When cadmium on the indium site (4-fold site) in orthorhombic MgLa2Zn4In3 (space group C222, orthorhombic) (1/9 substitution) is calculated with r²SCAN+SOC, the density of states within about 0.4 eV of the Fermi energy is 0.398 states/eV per atom.
We ran r²SCAN on the neutral molybdenum vacancy (next to 10 Mo and 4 Ta) in rhombohedral Ta2Mo5 (space group R-3m, rhombohedral) (simulation box of 28 atoms) and found that its density of states within about 0.4 eV of the Fermi energy is 0.578 states/eV per atom.
When a neutral bromine antisite on the gold site in orthorhombic Fr4AuBr3 (space group Cmmm, orthorhombic) (32-atom cell, chemical potentials of the pure elements) is calculated with r²SCAN, the energy of formation is -3.57 eV.
We ran rev-vdW-DF2 on the (010) facet of triclinic Ta3W2Mo2 (space group P-1, triclinic) (d_slab = 11.9 Å) (remark: doubtful: it includes the strain energy of another functional's geometry) and found that its E_surf is 3.49 J m⁻².